First-principles data

crystal & space group & functional & bulk modulus [GPa] \\
\hline
Ca1 Mg2 Sb2 & P$\bar{3}$m1 & PET-OMAD-S (machine-learned potential) & 40 \\